[GGA-PBEsol] tetragonal Ir2CeGe2(100) surface in P4/nmm, 8.4 Å film: surface formation energy = 1.6 J/m^2
[DFT-LDA] tetragonal Ti2Sr2As2OF2(100) surface in I4/mmm, 4.0 Å film (remark: doubtful: it includes the strain energy of another functional's geometry): surface formation energy = 1.2 J/m^2
[r²SCAN] rhombohedral Ba4SSe3(11-20) surface in R-3m, 9.2 Å film: surface formation energy = 0.7 J/m^2
[MACE-MPA-0 (machine-learned potential)] hexagonal U3O8(10-10) surface, 11.7 Å film: surface formation energy = 0.7 J/m^2
[HSE] scheelite NbLuO4(001) surface in I41/a, 8.1 Å film: surface formation energy = 0.9 J/m^2
[optPBE-vdW] Hf2Co3Ge in P63/mmc, (10-10) surface, 12.9 Å film (remark: doubtful: it includes the strain energy of another functional's geometry): surface formation energy = 2.5 J/m^2
[r²SCAN] monoclinic Sc3AsTe3(010) surface in P21/m, 3.9 Å film: surface formation energy = 0.6 J/m^2
[GGA-PBEsol] orthorhombic Al2Ru3B2(100) surface in Cmmm, 4.5 Å film: surface formation energy = 3.1 J/m^2
[HSE] tetragonal Cu2MnMgS4(100) surface in I-42m, 5.3 Å film (remark: doubtful: it includes the strain energy of another functional's geometry): surface formation energy = 0.9 J/m^2
[r2SCAN+SOC] tetragonal Rh4YGe2(001) surface in P42/mnm, 9.6 Å film (remark: doubtful: it includes the strain energy of another functional's geometry): surface formation energy = 2.0 J/m^2
[r²SCAN] monoclinic Ta4CS5(100) surface in C2/m, 21.9 Å film: surface formation energy = 0.3 J/m^2
[GGA-PBEsol] K3F2Br in Immm, (100) surface, 10.7 Å film: surface formation energy = 0.3 J/m^2
[GGA-PBEsol] monoclinic Ba2GeNAs(010) surface in P21/m, 6.3 Å film: surface formation energy = 0.5 J/m^2
[MACE-MPA-0 (machine-learned potential)] HfZrO4 in Pc, (010) surface, 10.1 Å film: surface formation energy = 1.5 J/m^2
[r²SCAN] orthorhombic La2OSe2(100) surface in Cmc21, 4.2 Å film: surface formation energy = 0.6 J/m^2
[HSE] alpha-Mg2C3(001) surface, 7.4 Å film: surface formation energy = 1.1 J/m^2
[r²SCAN] SrZn3 in Pmmn, (100) surface, 6.4 Å film: surface formation energy = 0.8 J/m^2
[HSE] orthorhombic Pd2B(110) surface in Pnnm, 3.5 Å film (remark: doubtful: it includes the strain energy of another functional's geometry): surface formation energy = 1.3 J/m^2
[PET-OMat-S (machine-learned potential)] tetragonal Ni4CoFe5(110) surface in P4/mmm, 5.2 Å film: surface formation energy = 2.5 J/m^2
[EAM (force field)] rhombohedral Fe(0001) surface in R-3m, 3.9 Å film: surface formation energy = 1.4 J/m^2; vs measured: Fe (Im-3m): mean surface energy 2.1 J/m² (generally measured just below the melting point)
[r²SCAN] orthorhombic Pd7Fe2(010) surface in Fmmm, 11.3 Å film: surface formation energy = 1.6 J/m^2
[HISS] cubic NiK2F6(110) surface in Fm-3m, 8.6 Å film (remark: doubtful: it includes the strain energy of another functional's geometry): surface formation energy = 0.2 J/m^2
[GGA-PBEsol] rhombohedral Al2Co2Ti(11-20) surface in R3m, 6.9 Å film (remark: doubtful: the cells may differ in a second way, such as a distortion that only some of them made, so their differences needn't come from the stated change): surface formation energy = 1.7 J/m^2
[SevenNet-l3i5 (machine-learned potential)] rhombohedral TlKCl2(11-20) surface in R3m, 4.3 Å film: surface formation energy = 0.1 J/m^2